DFT results

HSE06 ΔSCF on r²SCAN+rVV10 geometries predicts that an S atom (bonded to C and Si of the surface) of reacted atomic S (turned into CH3S (with CH3 from the slab, on Si)) on α-cristobalite SiO<sub>2</sub>(101) slab terminated by 2.4 Me3SiO and 2.4 OH groups per nm² of surface (surface concentration Γ = 0.61 nm⁻²) (remark: its lab check passed, but had no case like this; one of several forms of this termination; other products may be lower) has a S 2p3/2 BE (vs. E<sub>vac</sub> of the adsorbate-free surface, one-point calibration to experiment) of 167.21 eV.